Measurements on SnAg2K2Se4 (monoclinic) find a density of 4.845 g/cm³ (single crystal, X-ray density). At the r2SCAN level, monoclinic SnAg2K2Se4 (P2/c) shows a mass density of 4.75 g/cm³, a signed distance to the hull of all other phases (positive above) of -5 meV/atom and an energy of cohesion of 3.07 eV/atom. According to r2SCAN, the (001) face of tetragonal Ga2Ti (I41/amd) has a work function of 4.11 eV.